First-principles data

MFM capacitor of tetragonal (P4mm) KNbO3 (001) with its Co-terminated CoAl(001) top and bottom electrodes shorted, 17 cation planes thick, ending in NbO2, CsCl-type CoAl strained to fit the film, abrupt single-domain model, at the interface that the polarization points away from | r2SCAN+rVV10 (remark: not checked against measurements) | areal density of contacts from the film's O to the electrode's Co 12.7 per nm² | shortest length of contacts from the film's O to the electrode's Co 1.89 Å | mean length of contacts from the film's O to the electrode's Co 1.89 Å | areal density of contacts from the film's Nb to the electrode's Co 25.4 per nm² | shortest length of contacts from the film's Nb to the electrode's Co 2.76 Å | mean length of contacts from the film's Nb to the electrode's Co 2.76 Å